With PBEsol, we obtain for Cd3N (P-6m2) an E<sub>form</sub> of 0.50 eV/atom.
Calculations on SnC2N2O2 (P-1) with LAK (remark: doubtful: it includes the strain energy of another functional's geometry) yield an E<sub>form</sub> of -0.61 eV/atom.
With PET-OMat-S (machine-learned potential), we obtain for Ti5Pt4Au (P4/mmm) an E<sub>form</sub> of -0.80 eV/atom.
Calculations on AlB5N3As3 (Amm2) with r2SCAN+rVV10 yield an E<sub>form</sub> of 0.02 eV/atom.
Calculations on CuNCO (Cm) with revTPSS (remark: doubtful: it includes the strain energy of another functional's geometry) yield an E<sub>form</sub> of -0.13 eV/atom.
With HSE06, we obtain for Ti<sub>2</sub>SiWC<sub>4</sub> (P3m1) an E<sub>form</sub> of -0.03 eV/atom.
With PET-OMat-S (machine-learned potential), we obtain for TiNi<sub>4</sub>Al<sub>5</sub> (P4/mmm) an E<sub>form</sub> of -0.61 eV/atom.
Calculations on La<sub>2</sub>LuSn<sub>2</sub> (Immm) with HSE06 yield an E<sub>form</sub> of -0.81 eV/atom.